r²SCAN predicts that O_i in amorphous InGaZnO4 with a low mass density of 4.75 g/cm³ (charge -2, as an oxide ion, with O bonded to Ga at 1.99 Å, Zn at 2.02 Å, Zn at 2.10 Å, In at 2.18 Å) (remark: a learned potential made the glass) has a highest harmonic LVM wavenumber of the defect in a rigid host of 491 cm⁻¹ and a net Bader charge of that oxygen atom of -1.30 e.